Task: estimate the LDA result for Mn substituting for Cr in CuCrS2 (space group R3m) (1 in 7).
Answer: total magnetic moment per cell 21.93 μB and maximum local spin moment 3.614 μB

Task: estimate the PBE result for the neutral Cu vacancy (V_Cu) in CuAl₂ (copper dialuminide) (space group Cmmm) (36-atom supercell).
Answer: density of states within about 0.4 eV of the Fermi energy 0.355 states/eV per atom

Task: estimate the PBE+D3(BJ) result for a two-dimensional (2D) nanosheet of NbOI₂ (niobium oxide diiodide) (space group C2) (3L).
Answer: energy of cleavage 0.30 J/m²

Q: What does PBEsol give for the TaNbN₂ (100) surface (space group Imm2) (film 5.8 angstroms in thickness)?
A: The average nearest-neighbor distance ⟨d_NN⟩ is 2.061 angstrom, the extent of the slab's atomic coordinates along the surface normal is 4.129 angstrom and the shortest interatomic contact is 1.979 angstrom.